DFT results

Experimentally, unstrained Cu2O (Pn-3m) has a hole mass of 0.58 m_e (cyclotron resonance). We ran DFT-PBE on cuprite cuprous oxide (+4.5% [001]/[110] shear strain) and found that its orientationally averaged effective hole mass (harmonic average) is 0.476 m0, its E_strain is 0.642 meV per atom and its shear stress σ_s is 0.341 GPa.
We ran optB88-vdW on Mo3S8W (Imm2, no. 44) and found that its orientationally averaged effective hole mass (harmonic average) is 0.808 m0.
We ran DFT-PBE on GeF2 (Pnma) (remark: doubtful: it relaxed to a cell whose proportions differ from the given one's by over 8%) and found that its orientationally averaged effective hole mass (harmonic average) is 2.529 m0.
We ran GLLB-SC on Ge3O8Si (C2, no. 5) (-2.4% (010) biaxial strain, out-of-plane dimension fixed) and found that its orientationally averaged effective hole mass (harmonic average) is 3.628 m0.
When SnGe7SSe7 (Pm) (-0.75% uniaxial strain along [001]) is calculated with optB88-vdW, the orientationally averaged effective hole mass (harmonic average) is 0.463 m0.
We ran LDA (VWN) on AlIn3P4 (P-43m, no. 215) and found that its orientationally averaged effective hole mass (harmonic average) is 0.222 m0.
We ran DFT (LDA) on Br5Cs3Mg (I4/mcm, no. 140) (remark: doubtful) and found that its orientationally averaged effective hole mass (harmonic average) is 1.971 m0.
When As3LaO8 (Cm, no. 8) is calculated with DFT (LDA) (remark: doubtful), the orientationally averaged effective hole mass (harmonic average) is 3.630 m0.
We ran DFT (LDA) on antifluorite dimagnesium carbide (under uniaxial strain of -3.6% in the [001] direction, other dimensions fixed) and found that its orientationally averaged effective hole mass (harmonic average) is 0.430 m0, its E_strain is 16.74 meV per atom and its axial stress under uniaxial loading (tensile positive) is -11.74 GPa.
Experimentally, GaP (sphalerite, F-43m) has a hole mass of 0.67 m_e. We ran PW91 on wurtzite GaP (P63mc) and found that its orientationally averaged effective hole mass (harmonic average) is 0.261 m0.
When Sb4S2TeSeI4 (Pm) (+2.4% shear strain between [010] and [100]) is calculated with PBE+D4, the orientationally averaged effective hole mass (harmonic average) is 1.830 m0, the E_strain is 0.346 meV per atom and the shear stress σ_s is 0.149 GPa.
We ran r²SCAN+D3(BJ) on PaOBr3 (protactinium oxytribromide) (C2/m, no. 12) (+1.2% [100]/[010] shear strain) (remark: doubtful) and found that its orientationally averaged effective hole mass (harmonic average) is 2.178 m0.
When Ga7InSe8 (P3m1, no. 156) is calculated with r²SCAN+rVV10, the orientationally averaged effective hole mass (harmonic average) is 0.308 m0.
When AlF3 (aluminum fluoride) (Pm-3m, no. 221) (-3% (001) biaxial strain, out-of-plane dimension fixed) is calculated with DFT-PBEsol (remark: doubtful), the orientationally averaged effective hole mass (harmonic average) is 2.470 m0.
When Al2O6SnSr (P-3m1, no. 164) is calculated with rSCAN (remark: doubtful), the orientationally averaged effective hole mass (harmonic average) is 3.760 m0.
We ran DFT-r2SCAN on cubic rubidium hexafluorosilicate (remark: doubtful) and found that its orientationally averaged effective hole mass (harmonic average) is 9.242 m0.